Computed values

## the sublimation 1/2 Rh2(C11H19N2)4(s) → RhC22H38N4(g) (C11H19N2 has SMILES CC(C)(C)c1cc(C(C)(C)C)[n-]n1), molecular crystal, space group C2/c, 2 formula units per primitive cell
rev-vdW-DF2 results
remark: this method missed its lab check on differences between like compounds; probably too high, as the crystal has no thermal expansion or disorder
entropy of sublimation at 298 K and 1 bar: 322 J/(mol K)

## sublimation 1/2 Ce2(OtBu)8(s) → CeC16H36O4(g), crystal of discrete molecules packed in P21/c, 2 f.u. in the primitive cell
rev-vdW-DF2 results
remark: this method missed its lab check on differences between like compounds; probably too high, as the crystal has no thermal expansion or disorder; a very soft mode may overstate the entropy and pressure
entropy of sublimation at 298 K and 1 bar: 347 J/(mol K)

## BiF5 sublimation, chain structure, space group I4/m, 1 formula unit per primitive cell
rev-vdW-DF2 results
remark: this method missed its lab check on differences between like compounds; probably too high, as the crystal has no thermal expansion or disorder; the crystal's bond lengths may be wrong, to judge by measurements
entropy of sublimation at 298 K and 1 bar: 185 J/(mol K)

## solid Cr(C11H14)(CO)3 (C11H14 has SMILES CC1Cc2ccccc2C1C), molecular solid, SG P212121, 4 f.u./primitive cell
rev-vdW-DF2 results
remark: this method missed its lab check on differences between like compounds; probably too high, as the crystal has no thermal expansion or disorder
entropy of sublimation at 298 K and 1 bar: 225 J/(mol K)